## MoSi2, step along [1-10] on the (110) surface, C11b structure, unreconstructed, one layer high, from the vicinal (2 2 -1) surface with terraces 15.6 Å wide, second lowest-energy edge termination in PBEsol at midway chemical potentials, whose least coordinated atom is Si with 5 neighbours, stoichiometric
LDA on rescaled PBEsol geometries results
remark: such dipoles came out smaller than the few measured ones
step-edge dipole p_step per unit cell along the step (positive if the work function drops): -0.214 D